First-principles data

1. Zr$_6$VSb$_2$ (space group P31m, no. 157), Si-for-Sb substitution (Si$_{\mathrm{Sb}}$), on 1 of 6 sublattice sites: PET-OMAD-S (machine-learned potential) substitution energy 0.14 eV
2. ReMo3S4Se4 (space group Imm2), Sc substituting for Mo (next to 4 S and 2 Se), substituted fraction x = 1/6: MS0 (remark: doubtful: it includes the strain energy of another functional's geometry) substitution energy -2.32 eV
3. Hf$_3$Sn$_2$S$_3$Se$_7$ (space group P3m1, no. 156), Sb-for-S substitution (Sb$_{\mathrm{S}}$) (site 2 of 3), on 1 of 9 sublattice sites: PBEsol (remark: doubtful: it includes the strain energy of another functional's geometry) substitution energy 3.05 eV
4. Zr4PtGa3 (space group Pmm2), Au substituting for Pt, 1 in 4: SevenNet-l3i5 (machine-learned potential) substitution energy 0.99 eV
5. CrVO4-type InPO4 (space group Cmcm), Ge substituting for In, 1 in 6: WC (remark: doubtful: it includes the strain energy of another functional's geometry) substitution energy 2.13 eV
6. ordered ZnSiP$_{1.5}$As$_{0.5}$ (space group C2, no. 5), Se-for-As substitution (Se$_{\mathrm{As}}$), on 1 of 4 sublattice sites: MACE-MPA-0 (machine-learned potential) substitution energy -0.14 eV
7. ordered In$_{0.125}$Ga$_{0.875}$P (space group Amm2, no. 38), N-for-P substitution (N$_{\mathrm{P}}$) (site 3 of 4), on 1 of 16 sublattice sites: r2SCAN+D4 substitution energy 1.19 eV
8. BaMgH$_4$ (space group Cmcm, no. 63), Bi-for-Mg substitution (Bi$_{\mathrm{Mg}}$), on 1 of 8 sublattice sites: WC (remark: doubtful: it includes the strain energy of another functional's geometry) substitution energy 3.70 eV
9. LaPtSn2 (space group P21/m), Bi substituting for Sn (site 1 of 3), 1 in 16: r2SCAN+SOC (remark: doubtful: it includes the strain energy of another functional's geometry) substitution energy 0.50 eV
10. TiBi4 (space group C2/c), Hf substituting for Ti, 1 in 6: r²SCAN substitution energy 0.23 eV
11. coesite (silica), Li-for-Si substitution (Li$_{\mathrm{Si}}$) (site 1 of 2), on 1 of 8 sublattice sites: HSE06 (remark: doubtful: it includes the strain energy of another functional's geometry) substitution energy 10.46 eV
12. ordered Mg$_{0.25}$Hg$_{0.75}$Te (space group P$\bar{4}$3m, no. 215), Ag-for-Hg substitution (Ag$_{\mathrm{Hg}}$), on 1 of 12 sublattice sites: PBEsol substitution energy 0.56 eV
13. AlB2-type tantalum diboride (space group P6/mmm, no. 191), Br-for-B substitution (Br$_{\mathrm{B}}$), on 1 of 16 sublattice sites: r2SCAN+SOC substitution energy 8.73 eV
14. Nb$_3$CrFe$_8$ (space group Cm, no. 8), Co-for-Fe substitution (Co$_{\mathrm{Fe}}$) (site 1 of 4), on 1 of 24 sublattice sites: PBEsol (remark: doubtful) substitution energy 0.03 eV
15. BaPtN (space group P4$_2$/mmc, no. 131), Pb-for-Pt substitution (Pb$_{\mathrm{Pt}}$), on 1 of 8 sublattice sites: PET-OMAD-S (machine-learned potential) substitution energy 2.86 eV
16. YScMn2CSi2 (space group Cm), V substituting for Mn (site 1 of 2), 1 in 8: PET-OMat-S (machine-learned potential) substitution energy 0.20 eV